Simulation summary

Within r2SCAN molecular dynamics, the recoil ejection of HfCl from the surface of initially clean amorphous HfO2 in which O is replaced by 2 Cl, 2.5 per square nanometre (Hf at z_top − 3.63 Å (z_top = highest atom), HfCl kicked as one unit along the outward normal with its shared ligands, bonded to the surface via 3 Hf-O, 3 Hf-Cl and 1 Cl-Hf, A = 1.19 nm², T = 0 K, 19.79 eV recoil, single trajectory, fragment = kicked atoms + ligands that went with them − any that came off) (remark: may be off, as the trajectory didn't conserve energy well; a learned potential made the glass) is found to have a Δz_frag at t = 130.42 fs of 3.51 Å, a Δz_frag at t = 163.42 fs of 4.02 Å, a Δz_frag at t = 211.41 fs of 4.51 Å, a Δz_frag at t = 256.41 fs of 5.02 Å, a Δz_frag at t = 315.03 fs of 5.51 Å and a Δz_frag at t = 361.02 fs of 6.01 Å. Within r2SCAN molecular dynamics, the recoil ejection of GaF from the surface of reconstructed amorphous InGaZnO4 with OH, then OH replaced by F at 6.9 per nm² (kick along the outward normal to the group GaF as a whole with ligands that it shared with its neighbours, which has 3 Ga-O, 1 Ga-F and 1 F-In bonds to the surface and whose Ga lies 1.70 Å below the highest atom, 1.16 nm² cell at 0 K, one trajectory after a recoil of 14.17 eV, the departing fragment being the kicked atoms with any ligands that hung on them, less any that have broken away) (remark: a learned potential made the glass) is found to have a Δz_frag at t = 96.14 fs of 3.53 Å, a Δz_frag at t = 120.14 fs of 4.05 Å, a Δz_frag at t = 146.6 fs of 4.51 Å, a Δz_frag at t = 180.91 fs of 5.03 Å, a Δz_frag at t = 218.61 fs of 5.52 Å and a Δz_frag at t = 260.04 fs of 6.01 Å.